Simulation summary

| crystal | space group | theory | remark | net moment [μB per atom] |
|---|---|---|---|---|
| SrHg$_3$B$_4$O$_{10}$ | P1 | r²SCAN | - | 0.00 |
| CuAlGe$_2$P$_4$ | I-4 | r²SCAN | - | 0.00 |
| rubidium tin oxide (Rb$_2$Sn$_2$O$_3$) | I2$_1$3 | r2SCAN+rVV10 | - | 0.00 |
| ScBr$_2$Cl | Immm | r2SCAN+rVV10 | - | 0.00 |
| PdPtGa2 | P-3m1 | r²SCAN | - | 0.00 |
| lanthanum thulium scandium oxide (LaTmSc$_2$O$_6$) | Pmc2$_1$ | r²SCAN | 4f moments left out | 0.00 |
| Fe$_3$GePo$_2$ | P6$_3$/mmc | r²SCAN | the magnetic order is undecided | 1.19 |
| BiSn$_4$PTe$_4$ | Cm | r²SCAN | - | 0.00 |
| lead rhodium selenide (Pb$_3$Rh$_2$Se$_3$) | R-3 | r2SCAN+rVV10 | - | 0.00 |
| hafnium aluminum silicide (HfAlSi) | Cmcm | r²SCAN | - | 0.00 |
| TiSi2O6 | C2 | r²SCAN | - | 0.00 |
| Fe-Ni-Cu compound FeNi$_2$Cu | P4/mmm | r²SCAN | - | 1.14 |